{"compound": "VPd6Ag3", "space_group": "P21/m", "method": "DFT (r2SCAN)", "mean Bader charge (V) [e]": 1.29, "mean Bader charge (Pd) [e]": -0.27, "mean Bader charge (Ag) [e]": 0.11}
{"compound": "Ba2Pd2Ag", "space_group": "Immm", "method": "DFT (r2SCAN)", "mean Bader charge (Ba) [e]": 1.17, "mean Bader charge (Pd) [e]": -0.90, "mean Bader charge (Ag) [e]": -0.53}
{"compound": "Pt7SnSi2", "space_group": "I4/mmm", "method": "DFT (r2SCAN)", "mean Bader charge (Pt) [e]": -0.65, "mean Bader charge (Sn) [e]": 1.21, "mean Bader charge (Si) [e]": 1.67}
{"compound": "FrAgThS3", "space_group": "Cmcm", "method": "r2SCAN+rVV10", "mean Bader charge (Fr) [e]": 0.83, "mean Bader charge (Ag) [e]": 0.27, "mean Bader charge (Th) [e]": 2.34, "mean Bader charge (S) [e]": -1.15}
{"compound": "Zr2NiPtCu2In2", "space_group": "P-4m2", "method": "DFT (r2SCAN)", "mean Bader charge (Zr) [e]": 1.57, "mean Bader charge (Ni) [e]": -0.90, "mean Bader charge (Pt) [e]": -1.60, "mean Bader charge (Cu) [e]": -0.46, "mean Bader charge (In) [e]": 0.14}
{"compound": "CrMn2GeN", "space_group": "P-4m2", "method": "DFT (r2SCAN)", "mean Bader charge (Cr) [e]": 0.92, "mean Bader charge (Mn) [e]": 0.87, "mean Bader charge (Ge) [e]": -0.97, "mean Bader charge (N) [e]": -1.69}
{"compound": "La8Ir5Pd", "space_group": "I-4", "method": "DFT (r2SCAN)", "mean Bader charge (La) [e]": 1.34, "mean Bader charge (Ir) [e]": -1.86, "mean Bader charge (Pd) [e]": -1.42}
{"compound": "Sr3Ge2O7", "space_group": "I4/mmm", "method": "DFT (r2SCAN)", "mean Bader charge (Sr) [e]": 1.60, "mean Bader charge (Ge) [e]": 2.54, "mean Bader charge (O) [e]": -1.41}
{"compound": "PrMo2Si2C", "space_group": "P4/mmm", "method": "DFT (r2SCAN)", "mean Bader charge (Pr) [e]": 1.59, "mean Bader charge (Mo) [e]": 0.63, "mean Bader charge (Si) [e]": -0.68, "mean Bader charge (C) [e]": -1.49}
{"compound": "Sr4Ce3PuN8", "space_group": "R-3m", "method": "DFT (r2SCAN)", "mean Bader charge (Sr) [e]": 1.43, "mean Bader charge (Ce) [e]": 1.98, "mean Bader charge (Pu) [e]": 2.03, "mean Bader charge (N) [e]": -1.71}
{"compound": "Zr2Mo3Si4", "space_group": "Pnma", "method": "DFT (r2SCAN)", "mean Bader charge (Zr) [e]": 1.48, "mean Bader charge (Mo) [e]": 0.16, "mean Bader charge (Si) [e]": -0.86}
{"compound": "Zr2Zn16In", "space_group": "R3m", "method": "DFT (r2SCAN)", "mean Bader charge (Zr) [e]": 1.43, "mean Bader charge (Zn) [e]": -0.17, "mean Bader charge (In) [e]": -0.15}
{"compound": "CaNi3B2", "space_group": "P6/mmm", "method": "DFT (r2SCAN)", "mean Bader charge (Ca) [e]": 1.33, "mean Bader charge (Ni) [e]": -0.18, "mean Bader charge (B) [e]": -0.40}
{"compound": "C2H7CuNO6P2", "space_group": "P21/c", "method": "r2SCAN+rVV10", "mean Bader charge (N) [e]": -1.08, "mean Bader charge (H) [e]": 0.31, "mean Bader charge (Cu) [e]": 1.24, "mean Bader charge (C) [e]": -0.35, "mean Bader charge (P) [e]": 3.66, "mean Bader charge (O) [e]": -1.49}
{"compound": "La2ZrCo9", "space_group": "R-3m", "method": "DFT (r2SCAN)", "mean Bader charge (La) [e]": 1.07, "mean Bader charge (Zr) [e]": 1.64, "mean Bader charge (Co) [e]": -0.42}
{"compound": "Na2Ag2HfTe4", "space_group": "C2/m", "method": "r2SCAN+rVV10", "mean Bader charge (Na) [e]": 0.86, "mean Bader charge (Ag) [e]": 0.05, "mean Bader charge (Hf) [e]": 1.88, "mean Bader charge (Te) [e]": -0.93}
{"compound": "Y5Zn2Sn", "space_group": "I4/mcm", "method": "DFT (r2SCAN)", "mean Bader charge (Y) [e]": 1.35, "mean Bader charge (Zn) [e]": -2.02, "mean Bader charge (Sn) [e]": -2.45}
{"compound": "ZnRhF7", "space_group": "Imma", "method": "DFT (r2SCAN)", "mean Bader charge (Zn) [e]": 1.58, "mean Bader charge (Rh) [e]": 2.28, "mean Bader charge (F) [e]": -0.55}
{"compound": "Ag4Si", "space_group": "P-421c", "method": "DFT (r2SCAN)", "mean Bader charge (Ag) [e]": -0.04, "mean Bader charge (Si) [e]": 0.18}
{"compound": "ZnMnBr4", "space_group": "R-3m", "method": "r2SCAN+U+rVV10", "mean Bader charge (Zn) [e]": 1.09, "mean Bader charge (Mn) [e]": 1.35, "mean Bader charge (Br) [e]": -0.61}
{"compound": "C38H30CuN4O4", "space_group": "P-1", "method": "r2SCAN+rVV10", "mean Bader charge (N) [e]": -0.99, "mean Bader charge (H) [e]": 0.10, "mean Bader charge (Cu) [e]": 1.15, "mean Bader charge (C) [e]": 0.10, "mean Bader charge (O) [e]": -1.01}
{"compound": "La3Rh7Cu2", "space_group": "R-3m", "method": "DFT (r2SCAN)", "mean Bader charge (La) [e]": 1.46, "mean Bader charge (Rh) [e]": -0.61, "mean Bader charge (Cu) [e]": -0.04}
{"compound": "Li2ScNpS4", "space_group": "P2/m", "method": "DFT (r2SCAN)", "mean Bader charge (Li) [e]": 0.91, "mean Bader charge (Sc) [e]": 1.87, "mean Bader charge (Np) [e]": 1.85, "mean Bader charge (S) [e]": -1.39}
{"compound": "C18H17NO3S", "space_group": "P-1", "method": "r2SCAN+rVV10", "mean Bader charge (C) [e]": 0.19, "mean Bader charge (H) [e]": 0.08, "mean Bader charge (O) [e]": -1.18, "mean Bader charge (N) [e]": -1.31, "mean Bader charge (S) [e]": 0.07}